Computed values

Compound & Space group & System & Method & Remark & Result & experiment \\
\hline
CuZn2AlS4 & I-42m & - & the study of doping limits (r2SCAN+rVV10, against HSE06's band edges) & - & n-type pinning energy below the CBM 1.32 eV; p-type pinning energy relative to the VBM 0.42 eV & - \\
MgCd3Se4 & P-43m & - & the study of doping limits (r2SCAN+rVV10, against HSE06's band edges) & - & n-type pinning energy below the CBM -0.63 eV; p-type pinning energy relative to the VBM 0.08 eV; larger of the n-type and p-type doping limits 0.08 eV & - \\
Y4In2O & P21/m & - & r2SCAN+rVV10 & - & bulk modulus B 60 GPa & - \\
BaCd2Cl6 & P-31m & - & r2SCAN+rVV10 & - & G-modulus 9 GPa; E 26 GPa & - \\
Ba8Pt8MoTe7O48 & P312 & (11-20) surface plane & r2SCAN & - & surface formation energy 1.62 J m⁻² & - \\
Zr2NiAl3 & R-3m & - & r2SCAN & - & E_f -0.64 eV atom⁻¹ & - \\
Mg3In2Cl8 & C2/m & - & r2SCAN+rVV10 & - & magnetic moment 0.00 Bohr magnetons per atom & - \\
Mg2WO5 & Cmcm & - & HSE06 & - & minimum direct CB1–CB2 splitting near the CBM (HSE06, up to 5 eV) 0.11 eV & - \\
Al16Ti7OsO40 & Fmm2 & - & r2SCAN & - & atomic volume 10.2 Å³ per atom & - \\
In3VO6 & R-3 & (11-20) surface plane & r2SCAN & - & valence band maximum below the vacuum level 4.39 eV & - \\
LaNi2As2 & P4/nmm & (112) surface plane, non-spin-polarized & r2SCAN & - & work function φ 3.87 eV & - \\
Zr6Cu7Zn16 & Fm-3m & - & PBEsol & - & atomic volume 14.6 Å³ per atom & - \\
Ti4GeN3 & P63/mmc & - & r2SCAN & - & density ρ 5.73 g/cm³; decomposition energy ΔEd (compound minus competing phases) 10 meV/atom; cohesive energy Ec 6.24 eV atom⁻¹; DOS at EF 0.45 per eV per atom & - \\
HfNb3C4 & Cmmm & - & r2SCAN & - & atomic volume 11.5 Å³ per atom & - \\
Mg7Al22O40 & Cm & - & HSE06 & - & calculated energy band gap 4.71 eV & - \\
Tb2Ir2Si & C2/c & - & r2SCAN & - & atomic volume 19.7 Å³ per atom & - \\
Ta8Sn & Immm & - & r2SCAN & - & bulk modulus B 192 GPa & - \\
Ni5O8 & C2/m & - & r2SCAN+U & - & magnetic moment 0.00 Bohr magnetons per atom & - \\
Ca6Pt2N & P21/c & - & r2SCAN & - & bulk modulus B 42 GPa & - \\
Mg15HgCd8Te8Se16 & P1 & - & HSEsol & - & atomic volume 28.6 Å³ per atom & - \\
AlS (aluminum monosulfide) & P63/mmc & (0001) surface plane & r2SCAN+rVV10 & - & valence band maximum below the vacuum level 6.21 eV & - \\
BaYCuTe3 & Cmcm & (010) surface plane, slab: large & the study of adsorption in HSE06 (starting from r2SCAN's structures) & at this coverage & adsorption energy E_ads of H at the HSE06 level 0.98 eV & - \\
Ta24B6OTe47 & Pm & non-spin-polarized & r2SCAN+rVV10 & - & E_f -0.51 eV atom⁻¹ & - \\
Ga2Se3 & P61 & - & DD-RSH-CAM with spin-orbit coupling & - & calculated energy band gap 2.34 eV & Ga2Se3 (phase not stated): band gap 1.9 eV \\
NaPb4Se5 & Immm & - & r2SCAN+rVV10 & - & E_f -0.72 eV atom⁻¹ & - \\
Sc11Nb3O24 & P1 & lithium substitutional on scandium & the study of a defect (r2SCAN, against HSE06's band edges) & - & defect formation energy at mid-gap under the most favorable growth conditions 1.08 eV & - \\
MgBe2Te3 & Cc & - & r2SCAN & - & clamped-ion permittivity ε∞ computed with the r2SCAN functional 6.28 & - \\
Cs6SeI4 & R-3c & - & r2SCAN+rVV10 & - & density ρ 3.98 g/cm³; decomposition energy ΔEd (compound minus competing phases) 57 meV/atom; cohesive energy Ec 2.81 eV atom⁻¹ & - \\
Ba4Au7SbF32 & P1 & - & HSE06 & - & calculated direct band gap 3.79 eV; calculated band gap with SOC 3.88 eV & - \\
TaMoN & P4/nmm & - & PBEsol & - & Wulff-averaged surface energy 2.17 J m⁻²; largest {hkl} Wulff area fraction 44 %; Wulff shape flatness 1.686; degree of elongation of the equilibrium particle shape 1; sphericity (Wulff construction) 0.82; E_form (5 nm NP) -0.655 eV atom⁻¹ & - \\
Sr5Bi3O12 & P-1 & - & r2SCAN & - & atomic volume 15.4 Å³ per atom & - \\
Pm4HgSe3 & I4/mmm & - & r2SCAN & - & G-modulus 39 GPa; E 100 GPa & - \\